First-principles data

IrSi (space group Pnma), dissolved Y, rich limits set by the pure elements or spontaneous vacancies, ignoring other compounds
functional: PBEsol on r²SCAN geometries
remark: the same calculation in r2SCAN missed its lab check; this route is in doubt
equilibrium activation energy of diffusion by Ir vacancies, from its most stable site (Ir-rich): 4.32 eV
equilibrium activation energy of diffusion by Ir vacancies, from its most stable site (Si-rich): 2.12 eV